{"formula": "BiInNaH", "sg": "#186", "xc": "DFT (PBEsol)", "formation energy [eV per atom]": -0.1}
{"formula": "WY₆O₁₂", "sg": "#148", "case": "ε_[0001] = +1%, uniaxial", "xc": "hybrid DFT (HSE06)", "mean transverse strain [%]": -0.263}
{"formula": "TiHfCa₃O₇", "sg": "#107", "case": "8 GPa", "xc": "DFT (r2SCAN)", "change in volume [%]": -4.509}
{"formula": "Cs2SeS2", "sg": "Cmc21", "xc": "DFT (r2SCAN)", "formation energy [eV per atom]": -1.0}